DFT results

We ran ωB97M-V//ωB97X-D3(BJ) on O atom loss from gas-phase Hf(O)H⁻ to give HfH⁻ (remark: not checked against measurements) and found that its 0 K dissociation energy is 8.88 eV. When the gas-phase oxidative addition Rh(EtCp)(CO) + HCl → RhH(EtCp)Cl(CO) is calculated with ωB97X-D3(BJ), the reaction entropy change ΔS at 298 K and a pressure of 1 bar is -157.0 J/(mol K) and the zero-point energy correction to the reaction enthalpy is 12.9 kJ mol⁻¹.